| compound | space group | case | theory | remark | energy of formation [eV] |
|---|---|---|---|---|---|
| trigonal NbW₂SnS₈ | P3m1, trigonal | neutral Va_S center (site 1 of 8), 36-atom cell, from the pure elements | r2SCAN | doubtful: it includes the strain energy of another functional's geometry | 3.78 |